Computed values

crystal & system & functional & remark & thermochemical threshold E$_{th}$(0 K) [eV] \\
\hline
the gas-phase dissociative ionization e⁻ + Mg(NHMe)(NEtMe) → Mg(NHMe)⁺ + NEtMe + 2 e⁻ & - & ωB97M-V//ωB97X-D3(BJ) & not checked against measurements & 9.91 \\
gas-phase dissociative ionization e⁻ + P(OH)(OiPr)2 → P(OH)(OiPr) + OiPr⁺ (rearranged) + 2 e⁻ & - & B2GP-PLYP-D3(BJ)//ωB97X-D3(BJ) & not checked against measurements & 9.62 \\
gas-phase dissociative ionization e⁻ + MgCp(CF3) → MgCp⁺ + CF3 + 2 e⁻ & - & ωB97M-V//ωB97X-D3(BJ) & not checked against measurements & 9.57 \\
the gas-phase dissociative ionization e⁻ + MgCp(SiH3) → MgCp⁺ + SiH3 + 2 e⁻ & - & CCSD(T)//ωB97X-D3(BJ) & not checked against measurements & 9.22 \\
the gas-phase dissociative electron attachment e⁻ + Nb(SiMe3)F4 → NbF4⁻ + SiMe3 & - & ωB97M-V//ωB97X-D3(BJ) & not checked against measurements & 0.38 \\
formation of a rearranged VCl$_2$(NiPr$_2$)⁺ ion via e⁻ + VCl$_3$(NiPr$_2$) → VCl$_2$(NiPr$_2$)⁺ + Cl + 2e⁻ in the gas phase & - & r²SCAN-D4//ωB97X-D3(BJ) & not checked against measurements; a ground state's spin is unsure & 10.97 \\
the gas-phase dissociative ionization e⁻ + CrO2(NEtMe)2 → CrO(NEtMe)2⁺ + O + 2 e⁻ & - & PBE0-D3(BJ)//ωB97X-D3(BJ) & not checked against measurements; the double hybrid and the other functionals disagree & 11.62 \\
gas-phase dissociative ionization e⁻ + Ge(OH)(OtBu) → Ge(OtBu)⁺ + OH + 2 e⁻ & - & CCSD(T)//ωB97X-D3(BJ) & not checked against measurements & 10.71 \\
gas-phase dissociative ionization e⁻ + GeMe3(NiPr2) → GeMe2(NiPr2)⁺ + CH3 + 2 e⁻ & - & r²SCAN-D4//ωB97X-D3(BJ) & not checked against measurements & 8.49 \\
the gas-phase ion-pair formation e⁻ + SeMe(NiPr2) → SeMe⁻ + NiPr2⁺ (rearranged) + e⁻ & - & r²SCAN-D4//ωB97X-D3(BJ) & not checked against measurements & 4.82 \\
gas-phase ion-pair formation e⁻ + Te(NMe2)2 → Te(NMe2)⁻ + NMe2⁺ (rearranged) + e⁻ & - & B2GP-PLYP-D3(BJ)//ωB97X-D3(BJ) & not checked against measurements & 5.93 \\
gas-phase dissociative ionization e⁻ + ScCl3(NCMe) → ScCl3⁺ + MeCN + 2 e⁻ & NCMe: acetonitrile & CCSD(T)//ωB97X-D3(BJ) & not checked against measurements & 12.55 \\
gas-phase dissociative ionization e⁻ + CoCp(CO)(CNMe) → CoCp(CO) + CNMe⁺ + 2 e⁻ & CNMe: methyl isocyanide & r²SCAN-D4//ωB97X-D3(BJ) & not checked against measurements; the double hybrid and the other functionals disagree & 12.95 \\
the gas-phase dissociative electron attachment e⁻ + SiCl3(iPr-amd) → SiCl3 + iPr-amd⁻ & iPr-amd: N,N'-diisopropylacetamidinato & PBE0-D3(BJ)//ωB97X-D3(BJ) & not checked against measurements & 2.35 \\
gas-phase dissociative ionization e⁻ + Hf(NHMe)(NMe2)3 → Hf(NHMe)(NMe2)2⁺ + NMe2 + 2 e⁻ & - & PBE0-D3(BJ)//ωB97X-D3(BJ) & not checked against measurements & 9.23 \\